formula  symmetry  case  theory  remark  result
Pt2Ga3  P-3m1  (0001) surface, 5.2 Å film  DFT-PBEsol  doubtful  density of states within about 0.2 eV of the Fermi energy 0.299 states/eV per atom
CrTaC2  R-3m, rhombohedral  -  DFT-PBEsol  -  density of states within about 0.2 eV of the Fermi energy 0.550 states/eV per atom; mean magnitude of the group velocity on the Fermi surface 3.537 10⁵ m/s; degree of spin polarisation around E_F 32.58 %; maximum atom-resolved spin moment 1.514 μB
tetragonal tungsten disilicide  I4/mmm, tetragonal  -  optB88-vdW  -  density of states within about 0.2 eV of the Fermi energy 0.084 states/eV per atom
fcc zirconium  -  -  WC  -  density of states within about 0.2 eV of the Fermi energy 1.531 states/eV per atom; mean magnitude of the group velocity on the Fermi surface 4.763 10⁵ m/s
(110)-oriented Fe2CoNi surface  P4/mmm, tetragonal  8.1 Å film  BLYP  doubtful: the cells may differ in a second way, such as a distortion that only some of them made, so their differences needn't come from the stated change  density of states within about 0.2 eV of the Fermi energy 0.788 states/eV per atom; degree of spin polarisation around E_F -61.37 %
V3CN2  P-3m1, trigonal  -  DFT (LDA)  -  density of states within about 0.2 eV of the Fermi energy 0.685 states/eV per atom
iron tetraboride  -  film, in (010) orientation,, about 8 Å thick, with P for the outermost B  DFT-PBE  -  density of states within about 0.2 eV of the Fermi energy 0.363 states/eV per atom; degree of spin polarisation around E_F -17.05 %; maximum atom-resolved spin moment 0.856 μB
K  Im-3m  (110) surface, 7.5 Å film  WC  -  density of states within about 0.2 eV of the Fermi energy 0.887 states/eV per atom
(11-20)-oriented ScTe2Sb3Se surface  R3m, rhombohedral  6.2 Å film  r2SCAN+D3(BJ)-ATM  -  density of states within about 0.2 eV of the Fermi energy 0.371 states/eV per atom
Pd3Ag  I4/mmm  (100) surface, 3.9 Å film  DFT-PBEsol  -  density of states within about 0.2 eV of the Fermi energy 1.448 states/eV per atom
(110)-oriented MnAu4 surface  I4/m, tetragonal  9.1 Å film  DFT-PBEsol  -  density of states within about 0.2 eV of the Fermi energy 0.394 states/eV per atom; degree of spin polarisation around E_F -18.25 %; maximum atom-resolved spin moment 3.965 μB
(110)-oriented Zr2CN surface  P4/mmm, tetragonal  4.7 Å film  DFT-PBE  -  density of states within about 0.2 eV of the Fermi energy 0.312 states/eV per atom
(001)-oriented Ta2NbC3 surface  I4/mmm, tetragonal  6.7 Å film  DFT-PBEsol  -  density of states within about 0.2 eV of the Fermi energy 0.364 states/eV per atom
rock-salt ScN  Fm-3m  (001) surface, 8.9 Å film  DFT-PBEsol  -  density of states within about 0.2 eV of the Fermi energy 0.018 states/eV per atom
CuSnO2  P4mm, tetragonal  -  PBE+D3  -  density of states within about 0.2 eV of the Fermi energy 0.412 states/eV per atom; mean magnitude of the group velocity on the Fermi surface 3.349 10⁵ m/s
(101)-oriented LaRu2Si2 surface  I4/mmm, tetragonal  7.8 Å film  DFT-PBE  -  density of states within about 0.2 eV of the Fermi energy 0.796 states/eV per atom